DFT results

According to RPBE, GB diffusion of Co in the Σ5 (310)[001] symmetric tilt GB of fcc Ir (remark: the same calculation in r2SCAN missed its lab check) has a segregation energy from its most stable site in bulk Ir (negative if bound) of -0.14 eV.